Formula  Symmetry  Functional  zz component of the Ba electric-field-gradient tensor in its principal axis system [×10²¹ V/m²]  EFG asymmetry parameter η at the Ba site  Magnitude of the Ba quadrupole coupling constant [MHz]  max. NQR freq. (Ba) [MHz]  zz component of the Zn electric-field-gradient tensor in its principal axis system [×10²¹ V/m²]  EFG asymmetry parameter η at the Zn site
tetragonal BaAuZn₂P  I4mm  r2SCAN  6.84  0.00  39.0  19.5  2.73  0.33